Task: estimate the vdW-DF2 result for Ba3CaSn2O9 (P-3m1) (-1% biaxial strain in the (10-10) plane).
Answer: theoretical band gap 0.0 eV

Q: What does DFT-r2SCAN give for La3Ru2Ga3 (C2/m)?
A: The density of states within about 0.2 eV of the Fermi level is 0.569 states/eV per atom.

Task: estimate the GLLB-SC result for ScGaAl2O6 (P-3m1) (-1.5% uniaxial strain along [0001]).
Answer: theoretical smallest direct gap 5.875 eV

Task: estimate the DFT-HSE06 result for AlBN2 (R3m) (remark: doubtful).
Answer: hole mass (harmonic mean over directions) 0.639 m_e

Q: What does DFT-PBEsol give for Cu2CdGeTe4 (I-42m) (+3% shear strain between [110] and [001])?
A: The theoretical band gap is 0.0 eV.

Q: What does DFT-r2SCAN give for Mn3Cr5Fe3Si5 (R3m) (-3% biaxial strain in the (0001) plane) (remark: doubtful)?
A: The strain normal to the (0001) plane is 0.400 %.

Q: What does DFT-PBEsol give for U2Ni3Al (P63/mmc) (+1.6% uniaxial strain along [11-20])?
A: The volume is 15 Å³ per atom.

Q: What does PBEsol+DMFT give for RuFeCoGa (P42/mmc)?
A: The largest lasting moment of a d shell in the paramagnet is 2.580 μB and the largest instantaneous moment of a d shell is 2.800 μB.